Simulation summary

| Formula | Symmetry | System | Method | Result |
|---|---|---|---|---|
| Fe4TiMnO8 | Imm2 | - | PBE+U | lattice parameter a 6.057 Å; length of lattice vector b 6.098 Å; unit-cell parameter c 8.739 Å |
| V4CrN5 | I4/m | on the lattice of Ti4CrN5 | LAK | density of states within about 0.2 eV of the Fermi energy 0.624 states/eV per atom; degree of spin polarisation around EF 59.38 %; highest spin magnetic moment among all atomic sites 2.838 μB |
| Ni5FeSn2 | Amm2 | at 15 GPa | r²SCAN | density of states within about 0.2 eV of the Fermi energy 0.614 states/eV per atom; degree of spin polarisation around EF -21.48 %; highest spin magnetic moment among all atomic sites 2.742 μB |
| monoclinic Ga2S3 | - | under +2.25% shear between [100] and [010] | GGA-PBE | strain energy 0.703 meV per atom; τ 0.437 GPa |